Computed values

W2C in P-31m, Cd migration by the vacancy mechanism, on W's site, paired with a vacancy of W
functional: r2SCAN
net Bader charge of the Cd atom in the transition state: 0.47 e
local magnetic moment on Cd in the transition state: 0.01 Bohr magnetons
relaxation volume ΔV$_{rel}$ at the transition state: 3.2 Å3
nearest cadmium-carbon distance at the transition state: 2.17 Å
nearest cadmium-tungsten distance at the transition state: 2.74 Å

cubic nickel monoaluminide in Pm$\bar{3}$m, Cd incorporated on the Ni sublattice (Cd$_{Ni}$)
functional: r2SCAN
QTAIM atomic charge q(Cd): -1.11 e
local magnetic moment on Cd: 0 Bohr magnetons
nearest Cd–Al separation: 2.62 Å
nearest Cd–Ni separation: 2.86 Å

one Cd atom on free-standing monolayer 1H-MoTe2 with one Te vacancy in the upper face, where it lands from below
functional: r²SCAN+rVV10
Bader effective charge of Cd, positive for electron loss: 0.05 e
Hirshfeld magnetic moment of Cd: 0.00 Bohr magnetons
net spin moment: 0.0 Bohr magnetons
closest Cd–Te distance: 3.63 Å